Calculated properties

r2SCAN+rVV10 with the gap of HSE06, with independent particles predicts that rhombohedral dibismuth tritelluride has a largest principal refractive index in the long-wavelength limit of 5.05 and a Wemple–DiDomenico oscillator energy of 2.2 eV.

r2SCAN with the gap of HSE06, with independent particles predicts that anatase TiO2 in I41/amd has a largest principal refractive index in the long-wavelength limit of 2.31 and a Wemple–DiDomenico oscillator energy of 6.9 eV.

r2SCAN with the gap of HSE06, with independent particles gives Sc2Ti2O7 in C2/m a largest principal refractive index in the long-wavelength limit of 2.03 and a Wemple–DiDomenico oscillator energy of 8.6 eV.

r2SCAN with the gap of HSE06, with independent particles predicts that PbIn2O5 in Cmcm has a largest principal refractive index in the long-wavelength limit of 2.17 and a Wemple–DiDomenico oscillator energy of 5.4 eV.

r2SCAN with the gap of HSE06, with independent particles gives BaSrLuBiO₆ in Pc a largest principal refractive index in the long-wavelength limit of 2.05 and a Wemple–DiDomenico oscillator energy of 7.8 eV.

r2SCAN with the gap of HSE06, with independent particles gives Al₄SiC₄ in P6₃mc a largest principal refractive index in the long-wavelength limit of 2.70 and a Wemple–DiDomenico oscillator energy of 6.6 eV.

r2SCAN with the gap of HSE06, with independent particles predicts that scheelite SrWO4 in I41/a has a largest principal refractive index in the long-wavelength limit of 1.90 and a Wemple–DiDomenico oscillator energy of 10.1 eV.

r2SCAN+rVV10 with the gap of HSE06, with independent particles gives K2CN2 in C2/m a largest principal refractive index in the long-wavelength limit of 1.98 and a Wemple–DiDomenico oscillator energy of 8.0 eV.

r2SCAN+rVV10 with the gap of HSE06, with independent particles gives YSb3Se6 in P21/m a largest principal refractive index in the long-wavelength limit of 4.13 and a Wemple–DiDomenico oscillator energy of 2.7 eV.

r2SCAN with the gap of G0W0@r2SCAN, with independent particles predicts that Y₃SbO₇ in Cmcm (gap: G0W0) has a largest principal refractive index in the long-wavelength limit of 1.88 and a Wemple–DiDomenico oscillator energy of 11.5 eV.

r2SCAN with the gap of HSE06, with independent particles gives the strontium calcium titanium oxide Sr₃CaTi₄O₁₂ in Im-3m a largest principal refractive index in the long-wavelength limit of 2.22 and a Wemple–DiDomenico oscillator energy of 7.2 eV.

r2SCAN, with independent particles gives the strontium zirconium oxide Sr₃Zr₂O₇ in Cmcm (gap: own) a largest principal refractive index in the long-wavelength limit of 2.03 and a Wemple–DiDomenico oscillator energy of 8.3 eV.